Simulation summary

Crystal	Symmetry	System	Functional	Remark	Result
Zn2SnGeAs4	I-4	-	DFT-r2SCAN	signs depend on the cell's orientation	piezoelectric strain coefficient d14 1.8 pC/N; piezoelectric strain coefficient d15 -0.3 pC/N; piezoelectric strain coefficient d31 -0.2 pC/N; piezoelectric strain coefficient d36 2.8 pC/N
Ga7S10	R32	at 600 K	DFT-r2SCAN	-	κ_ph 2.4 W/mK; κ_L (isotopically pure) 2.4 W/mK; lattice thermal conductivity κ_L for 100 nm grains 1.4 W/mK; thermal diffusivity due to phonons 1.4 mm²/s; volumetric heat capacity at constant volume 1.77 MJ/(m³ K); heat-capacity-weighted mean anharmonic linewidth relative to frequency (%) 2.4
Y3O2F5	Pnma	-	DFT-r2SCAN	-	rms displacement u_rms of F along [100] at T = 298 K 0.105 Å; rms displacement u_rms of F along [010] at T = 298 K 0.112 Å; root mean square atomic displacement (F, ∥ c, 298 K) 0.100 Å
Bi14WO24	P1	-	DFT-r2SCAN	signs depend on the cell's orientation	second-harmonic generation coefficient d33 -2.17 pm/V; second-harmonic generation coefficient d13 -0.88 pm/V; second-harmonic generation coefficient d32 0.79 pm/V; second-harmonic generation coefficient d31 0.67 pm/V; second-harmonic generation coefficient d16 0.64 pm/V; second-harmonic generation coefficient d12 -0.58 pm/V
ordered Mg0.5Zn0.5Se	Pmn2_1	evaluated at temperature T = 600 K	r²SCAN+rVV10	-	frequency ω at which the normalized cumulative κ_L reaches 50% 42 cm^-1; frequency ω at which the normalized cumulative κ_L reaches 90% 95 cm^-1
BeCdSn2P4	I-4	evaluated at temperature T = 300 K	DFT-r2SCAN	-	frequency ω at which the normalized cumulative κ_L reaches 50% 40 cm^-1; frequency ω at which the normalized cumulative κ_L reaches 90% 87 cm^-1
Fe3Si2O8	P2_1/c	evaluated at temperature T = 300 K	r²SCAN+U	-	frequency ω at which the normalized cumulative κ_L reaches 50% 76 cm^-1; frequency ω at which the normalized cumulative κ_L reaches 90% 180 cm^-1
CuInZrS3	Cmcm	-	r²SCAN with spin–orbit coupling	The undoped crystal's own electrons and holes change the coefficient by 10 μV/K or more up to 10¹⁸ per cm³ at 600 K and up to 10¹⁹ at 900 K, and the second set's often at heavier doping and lower temperature too. Those values hang on the gap, and on giving electrons and holes the same relaxation time. r2SCAN usually makes a gap too narrow. HSE06 gives these bands a gap of 1.14 eV	intrinsic charge-carrier density (n_i, 600 K) 1.3e+17 cm^-3; intrinsic charge-carrier density (n_i, 900 K) 2.6e+18 cm^-3
Li6Sr3Nb2O11	Pmma	-	DFT-r2SCAN	-	mean force-constant self-term for Li 73 N/m; mean force-constant self-term for Sr 141 N/m; mean force-constant self-term for Nb 536 N/m; mean force-constant self-term for O 181 N/m
TmWO4Cl	P-1	-	DFT-r2SCAN	-	highest polar longitudinal optical phonon frequency 1010 cm^-1
Ba3Sc2O6	I4/mmm	-	DFT-r2SCAN	-	electron Fröhlich parameter α_e 3.96; electron polaron binding energy E_p 231 meV; Fröhlich coupling constant α for holes 4.29; h⁺ polaron binding energy 254 meV; average LO phonon energy 57 meV
A15 Mo3Si	Pm-3n	-	DFT-r2SCAN	without LO-TO splitting	top zone-centre optical mode 339 cm^-1
indium(II) telluride (InTe)	R-3m	evaluated at temperature T = 600 K	r²SCAN+rVV10	-	median heat-carrier MFP 39 nm; median phonon group velocity (heat-carrying modes) 1.5 km s⁻¹; median relaxation time τ of the heat carriers 25 ps
MgTiIrAl	F-43m	-	DFT-r2SCAN	-	Mg RMS displacement per axis at 298 K 0.082 Å; Ti RMS displacement per axis at 298 K 0.064 Å; Ir RMS displacement per axis at 298 K 0.062 Å; Al RMS displacement per axis at 298 K 0.073 Å
CsAuO	I4/mmm	-	r²SCAN+rVV10	-	average vibrational frequency of the cesium atoms 67 cm^-1; average vibrational frequency of the gold atoms 95 cm^-1; average vibrational frequency of the oxygen atoms 409 cm^-1
Sr2ZnAsP	Cmc2_1	evaluated at temperature T = 300 K	r²SCAN+rVV10	-	κ-weighted median phonon group velocity for transport along the least conductive direction 1.9 km s⁻¹; median phonon lifetime (heat-carrying modes, minimum-κ direction) 7.1 ps